Calculations on the sublimation Yb2(dme)2(C3HF6O)6(s) → Yb2(dme)2(C3HF6O)6(g) (C3HF6O has SMILES [O-]C(C(F)(F)F)C(F)(F)F) (molecular crystal in P21/c with Z = 2 in the primitive cell, ordered approximant of a disordered structure) with rev-vdW-DF2 (remark: this method missed its lab check on differences between like compounds; this functional's sublimation energies depend on the pseudopotentials) yield an energy of sublimation in the static-lattice approximation of 179.6 kJ/mol, a ΔH_sub(298 K) estimated as ΔE_static − 2RT of 174.6 kJ/mol, a cohesive energy of the crystal relative to unrelaxed molecules of 188.8 kJ/mol and a ΔE_intra (crystal conformation → relaxed gas-phase conformation) of -9.2 kJ/mol.
Calculations on the 11 O atoms (those within 4 Å of the defect) at an O vacancy (charge +2; the missing O was bonded to 3 In and 1 Ga; nearest metals Ga at 2.0 Å, In at 2.3 Å, In at 2.7 Å, In at 2.8 Å and In at 3.1 Å) in amorphous In-Ga oxide (In:Ga = 3:1) with r²SCAN (remark: not checked against measurements; a learned potential made the glass; without the cell's charged background, about 0.2 eV higher per unit of positive charge) yield an average O 1s XPS binding-energy shift (initial-state approximation, referenced to the same atoms without the defect) of 0.29 eV.
Calculations on the reaction Rh(hfac)(CO)2* → Rh(CF3C(O)CC(CF3)O)(CO)2* + H* on Rh(211) precovered with 11.2 B per nm² (1.78 nm² cell, hfac: hexafluoroacetylacetonate) with optB88-vdW//rev-vdW-DF2 (remark: the same calculation in rev-vdW-DF2 missed its lab check on clean surfaces' barriers; the surface itself rearranges; it binds differently on the clean surface) yield a difference in gas-referenced transition-state energy between the covered and clean surfaces (covered − clean) of 0.47 eV.
With r2SCAN+rVV10, we obtain for SiMe3(NMe2) adsorbed on bare 4H-SiC(11-20) (not dissociated, surface concentration 0.93E14 cm-2) (remark: at best metastable, as a reacted form is lower in r2SCAN+rVV10) a total Bader charge summed over the adsorbate atoms, net of nuclear charge of -0.04 e and an adsorption-induced vacuum level shift of -1.48 eV.
Calculations on the dissociation of adsorbed Al(N(CH₃)₂)3Cl into adsorbed Al(N(CH₃)₂)3 and adsorbed Cl on Al-terminated D0₂₃-ZrAl₃(110) with RPBE//rev-vdW-DF2 (remark: this method puts whole depositions too far uphill) yield a ΔE of reaction with adsorbates at infinite separation of -0.61 eV.
With r²SCAN, we obtain for Ge on Zr's site in Zr in P63/mmc (remark: not checked against measurements) a dissolution energy of Ge, referenced to bulk Ge of -1.06 eV.
With LAK on r2SCAN geometries, we obtain for a Ga atom (bonded to 5 O at 1.87 to 1.99 Å) in Ga₂O₃ in the amorphous state (quenched structure 8, no defects) (remark: such values missed their lab check; a learned potential made the glass; the sign means little, as η is near 1) a gallium-71 quadrupolar coupling C_Q of 21.7 MHz.
Calculations on the reaction In (adatom) + Ga (top layer) → In (top layer) + Ga (adatom) (incorporation of an adatom) on clean GaSb(110) surface (1.58 nm² simulation cell) with HSE06-D3(BJ)//r2SCAN+rVV10 (remark: not checked against measurements; includes a rearrangement of the surface) yield an energy change on incorporation (negative if favorable) of 0.30 eV.